DFT results

With r2SCAN, we obtain for SnCu3 (No. 63) a number of electrons in occupied 3d states per Cu atom of 9.8, a band center ε_3d − EF of occupied Cu states of -3.35 eV, a number of electrons in occupied 5s states per Sn atom of 1.5, a band center ε_5s − EF of occupied Sn states of -8.09 eV, a number of electrons in occupied 5p states per Sn atom of 3.4 and a band center ε_5p − EF of occupied Sn states of -4.00 eV.

Calculations on Ba2PtAu (P21/m) with r2SCAN yield a modulus of rigidity of 16.1 GPa, a Young's modulus of 42.7 GPa, a transverse contraction ratio of 0.32, a crystallographic density Dx of 8.78 g/cc, a bulk modulus of elasticity of 40.3 GPa and a universal anisotropy factor AU of 0.36.